r2SCAN, of the electrons alone, at long wavelengths predicts that γ-Bi2WO6 has a birefringence of 0.046 and a refractive index of 2.383.
r2SCANh, of the electrons alone, at long wavelengths gives chalcopyrite ZnGeP2 a birefringence of 0.032 and a refractive index of 3.125. When it is measured, the size of the birefringence is 0.0397 (single crystal, long-infrared value) and the refractive index is 3.09 (chalcopyrite).
r2SCANh, of the electrons alone, at long wavelengths gives DyAgSe2 (space group P212121, orthorhombic) a birefringence of 0.115 and a refractive index of 2.689.
HSE06, of the electrons alone, at long wavelengths gives Sr2SiS4 (space group P21/m, monoclinic) a birefringence of 0.008 and a refractive index of 2.062.
HSE06, of the electrons alone, at long wavelengths gives Y2Pt2O7 (space group Fd-3m, cubic) a birefringence of 0.000 and a refractive index of 2.369.
r2SCAN, of the electrons alone, at long wavelengths predicts that CsRb2Ho(PO4)2 (space group P-3m1) has a birefringence of 0.031 and a refractive index of 1.651.
r2SCAN+U, of the electrons alone, at long wavelengths gives Cs3VF8 (space group P63mc, hexagonal) a birefringence of 0.021 and a refractive index of 1.580.
r2SCANh, of the electrons alone, at long wavelengths predicts that BaAuO2 (space group C2/m, monoclinic) has a birefringence of 0.431 and a refractive index of 2.245.
HSE06, on the structure from r2SCAN+U, of the electrons alone, at long wavelengths predicts that BaCo2(PO4)2·H2O (space group C2) has a birefringence of 0.023 and a refractive index of 1.688.
HSE06, on the structure from r2SCAN+U, of the electrons alone, at long wavelengths predicts that MgFeGe2O6 (space group C2/c, monoclinic) has a birefringence of 0.046 and a refractive index of 1.845.
HSE06, of the electrons alone, at long wavelengths gives BaY2O4 (space group Pnma, orthorhombic) a birefringence of 0.026 and a refractive index of 1.952.
HSE06, of the electrons alone, at long wavelengths predicts that La2ZrO5 (space group Pnma, orthorhombic) has a birefringence of 0.018 and a refractive index of 1.939.
r2SCANh, of the electrons alone, at long wavelengths gives Tl2MoO4 (space group C2, monoclinic) a birefringence of 0.061 and a refractive index of 2.021.
HSEsol, of the electrons alone, at long wavelengths gives Ga2SbP (space group P-4m2, tetragonal) a birefringence of 0.044 and a refractive index of 3.382.
HSE06, on the structure from r2SCAN+U, of the electrons alone, at long wavelengths gives Ni2SiO4 (space group Fd-3m, cubic) a birefringence of 0.000 and a refractive index of 1.950. As measured, Ni2SiO4 (orthorhombic, Pnma) has a refractive index of 1.976 (at 589 nm, least principal value).
HSE06, of the electrons alone, at long wavelengths gives Si7C (space group P-43m, cubic) a birefringence of 0.000 and a refractive index of 3.427.
PBE0, of the electrons alone, at long wavelengths predicts that CaHfBr6 (space group R-3, rhombohedral) has a birefringence of 0.022 and a refractive index of 1.858.
r2SCANh, of the electrons alone, at long wavelengths predicts that LiNb13O33 (space group C2/m, monoclinic) has a birefringence of 0.113 and a refractive index of 2.143.
HSE06, on the structure from r2SCAN+U, of the electrons alone, at long wavelengths gives Li4V7O12 (space group P21) a birefringence of 0.622 and a refractive index of 2.431.
HSE06, on the structure from r2SCAN+U, of the electrons alone, at long wavelengths predicts that MgVO2 (space group R-3m, rhombohedral) has a birefringence of 0.162 and a refractive index of 2.028.
r2SCAN, of the electrons alone, at long wavelengths predicts that α-La(IO3)3 has a birefringence of 0.090 and a refractive index of 1.992.
HSE06, on the structure from r2SCAN, of the electrons alone, at long wavelengths gives Sr2YOsO6 (space group P21/c) a birefringence of 0.021 and a refractive index of 2.112.
HSE06, on the structure from r2SCAN+U, of the electrons alone, at long wavelengths gives RbCr3O8 (space group C2/m, monoclinic) a birefringence of 0.237 and a refractive index of 1.883.
r2SCANh, of the electrons alone, at long wavelengths gives Na2Nb4O11 (space group R-3c, rhombohedral) a birefringence of 0.083 and a refractive index of 2.280.
HSE06, on the structure from r2SCAN+U, of the electrons alone, at long wavelengths gives CaLaCrVO6 (space group Pc, monoclinic) a birefringence of 0.068 and a refractive index of 2.292.
HSE06, of the electrons alone, at long wavelengths gives InSI (space group P21/c, monoclinic) a birefringence of 0.235 and a refractive index of 1.974.
HSEsol, of the electrons alone, at long wavelengths gives Zn3BeTe4 (space group P-43m, cubic) a birefringence of 0.000 and a refractive index of 2.706.
HSE06, of the electrons alone, at long wavelengths predicts that WSiO5 (space group C2/c, monoclinic) has a birefringence of 0.327 and a refractive index of 1.996.
r2SCAN, of the electrons alone, at long wavelengths gives Zr3SiO8 (space group I-42m, tetragonal) a birefringence of 0.069 and a refractive index of 2.149.
HSE06, of the electrons alone, at long wavelengths gives BaPbAl4O8 (space group Pm, monoclinic) a birefringence of 0.022 and a refractive index of 1.740.
HSEsol, of the electrons alone, at long wavelengths predicts that Zn2SiTe4 (space group I-42m, tetragonal) has a birefringence of 0.020 and a refractive index of 2.790.
r2SCAN, of the electrons alone, at long wavelengths gives orthorhombic CaTiO3 a birefringence of 0.013 and a refractive index of 2.373. Experiment gives it a size of the birefringence of 0.002 (perovskite, orthorhombic, single crystal, at 589 nm) and a refractive index of 2.38 (perovskite, orthorhombic, at 589 nm).